DFT results

β-Si3N4(0001) with a mixed termination of Si-H at 6.0 nm⁻² and NH at 6.0 nm⁻², bis(cyclopentadienyl)ruthenium adsorbed, simulation cell cross-section 1.50 nm² by r2SCAN+rVV10 -> smallest adsorbate–substrate H–H separation 2.02 Å, net charge of the adsorbed molecule by Bader charge analysis 0.00 e
a-Si3N4 [4.3 NH2 + 4.3 NH per nm²] in comparison with a-SiO2 [4.1 OH per nm²], initial uptake of bis(2,4-dimethylpentadienyl)ruthenium with no inhibitor, precursor partial pressure 10 Pa by transition-state theory on optB88-vdW//r2SCAN+rVV10 (no better than guessing on published processes) (remark: r2SCAN+rVV10 missed its lab check on sticking probabilities; first steps on ideal surfaces, not a film's selectivity; one patch of a glass that a learned potential made; the limits are for a further step that takes 1 s or no time; the slab has a lower form; this approach missed its lab check on selectivity; uptake on Si3N4 may be too high; uptake on SiO2 is rough) -> lower limit of log10 of the uptake rate on Si3N4 over that on SiO2 at 150 °C -6.8, upper limit of lg(R_Si3N4/R_SiO2) at T = 150 °C -0.8
bare TiN(100) surface, reaction [C6H9]* + RuO4 → [C6H9]O2RuO2* at a full inhibitor layer of 1-hexyne (bound by BuCCH → C6H9* + ½ H2; 5.6 per nm²), A = 1.78 nm², P = 10 Pa by transition-state theory on rev-vdW-DF2//r2SCAN+rVV10 (remark: not checked against measurements; from a constrained structure, not a true saddle; its electronic state is in doubt; other bonds change too; the rate leaves out the wait in a deeper state, so may be far too fast; the top may be a constrained point on the way into the layer; with estimated vibrations) -> log10 of the back-reaction rate constant in s⁻¹ at 250 °C -37.2, log10 of the probability of reaction per gas-surface collision at 250 °C -1.6
clean molybdenum (110) surface, reaction C9H13O3Si* + H2 → SiPh(OMe)3 + H* at a full inhibitor layer of trimethoxy(phenyl)silane (bound by SiPh(OMe)3 → SiC9H13O3* + ½ H2; 1.3 per nm²), simulation cell cross-section 1.54 nm² by optB88-vdW//r2SCAN+rVV10 (remark: r2SCAN+rVV10 missed its lab check on layers' densities and losses; a barrierless path may exist) -> transition-state energy relative to the adsorbed state 0.34 eV, transition-state energy relative to the separated reactants 0.11 eV, largest barrier from any local minimum along the path 1.41 eV
(0001) surface of wurtzite CoO bearing 5.7 bridging OH groups per square nanometre, representing cobalt native oxide, (1,3-cyclohexadiene)(p-cymene)ruthenium adsorbed, A = 1.40 nm², P = 10 Pa by transition-state theory on HSE06-D3(BJ)//r2SCAN+rVV10 (remark: not checked against measurements) -> log10 θ_mol,eq (fractional, non-reactive) at 250 °C -3.8
H-terminated Ru(0001) with one H atom in every fcc hollow, tetrakis(ethylmethylamido)hafnium adsorbed, simulation cell cross-section 1.01 nm² by r2SCAN+rVV10 (remark: crowded by its periodic images) -> Δμ per cell on adsorption (positive for positive end outward) 0.41 e Å, ΔΦ_ads -0.74 eV, zero-point energy correction to the adsorption energy 0.00 eV, harmonic-limit adsorption entropy at 250 °C, 1 bar -220 J/(mol K)
amorphous HfO2 with 6.7 OH per nm², reaction O-H* + HfCl4 → O-HfCl3* + HCl at a full inhibitor layer of 1,2,4-triazole (bound by triazole + OH* → C2H2N3* + H2O; 4.2 per nm²), less one molecule per cell,, 1.19 nm² cell by optB88-vdW//r2SCAN+rVV10 (remark: not checked against measurements; an unconfirmed saddle; one patch of a glass that a learned potential made) -> transition-state energy relative to the separated reactants -0.27 eV, transition-state energy relative to the adsorbed state 1.15 eV, inhibitor-induced shift in transition-state energy (inhibited minus uninhibited surface, each at its best site) 1.22 eV
clean copper (111) surface, reaction Ru(tmm)(CO)3 → Ru(tmm)(CO)2* + CO* (Ru(tmm)(CO)3 = tricarbonyl(trimethylenemethane)ruthenium) at a full inhibitor layer of 1-hexene (bound by BuCHCH2 → C6H11* + ½ H2; 2.7 per nm²), less one molecule per cell,, A = 1.48 nm², P = 10 Pa by transition-state theory on rev-vdW-DF2//r2SCAN+rVV10 (remark: not checked against measurements; an unconfirmed saddle; the inhibitors move aside, over an unknown barrier; with estimated vibrations) -> Arrhenius E_a of the reaction from the adsorbed state at 250 °C 0.50 eV, log10 of the rate constant from the adsorbed state in s⁻¹ at 250 °C 8.3, log10 of the back-reaction rate constant in s⁻¹ at 250 °C 1.8, lg(r_f / s⁻¹) per site, reverse reaction excluded, T = 250 °C -1.2